compound; theory; nearest-neighbour C_ads–N_surf distance [Å]; nearest-neighbour C_ads–Ti_surf distance [Å]; nearest-neighbour O_ads–Ti_surf distance [Å]; internal C-H bond length of the adsorbate [Å]; internal C-O bond length of the adsorbate [Å]
HCO* on N/Ti-terminated TiN(100); rev-vdW-DF2; 1.38; 2.54; 2.06; 1.11; 1.29